Compound, Theory, Remark, Formation energy w.r.t. CH4(g) + H2O(g) + H2(g) [eV]
CH3C(CH2)C(CH3)CHO(ads) on Ru(10-15), optB88-vdW//rev-vdW-DF2, the same calculation in rev-vdW-DF2 missed its lab check, 2.94